Simulation summary

## RuCoCu, (10-10) film, about 9 Å thick, with Ni for the outermost Cu
r²SCAN results
magnetic moment: 0.97 μB/atom

## Ir₄TiSc₃ (No. 123), neutral titanium vacancy defect (Vac_Ti), 32-atom host supercell, chemical potentials taken from the elemental phases
vdW-DF2 results
remark: doubtful: it includes the strain energy of another functional's geometry
formation energy: 1.27 eV

## AsSe2 (C2/m), sheet, 2 layers
r²SCAN+rVV10 results
electron effective mass: 0.23 m_e

## chalcopyrite AGSe
DD-RSH-CAM results
calculated widest gap near the Fermi level: 1.822 eV
calculated gap between filled and empty levels: 1.822 eV
measured: band gap = 1.83 eV (chalcopyrite, 300 K)

## PdPt₄Rh₃ (No. 12), silver on the rhodium site (Ag_Rh) (next to 8 Pt and 4 Rh), site fraction 1/12
OFR2 results
remark: doubtful: it includes the strain energy of another functional's geometry
substitution energy: 0.33 eV

## TlLiSSe (No. 5), chlorine on the sulfur site (Cl_S), site fraction 1/10
HSE06 results
remark: doubtful: a missing or small moment may come from starting with too little spin, or none
calculated gap between filled and empty levels: 0.000 eV

## InAu₄Pd, (100) slab, ~9 Å thick, indexed on the ordered crystal's axes, outermost Au replaced by Ni
MGGAC results
remark: doubtful
work function: 4.24 eV

## SnZn₂Zr₅ (No. 69), neutral zirconium-on-zinc antisite defect (Zr_Zn), 32-atom host supercell, chemical potentials taken from the elemental phases
LDA results
remark: doubtful: it includes the strain energy of another functional's geometry
formation energy: 0.20 eV

## Hg5Se2Te3 (I-4m2), (100) surface, 4.5 Å film
r²SCAN results
ionization potential: 5.29 eV

## potassium hexafluoroiridate(V) (KIrF₆) (No. 166), (11-20) slab, d_slab = 3.8 Å
r²SCAN+rVV10 results
ionization potential: 6.98 eV

## Zn₃AgRh₂(010) (No. 65), d_slab = 19.0 Å
vdW-DF3-opt1 results
remark: doubtful: it includes the strain energy of another functional's geometry
surface energy: 1.85 J/m2

## Ni5GaAs (P4/mmm)
HISS results
density of states within about 0.4 eV of the Fermi level: 0.128 states/eV per atom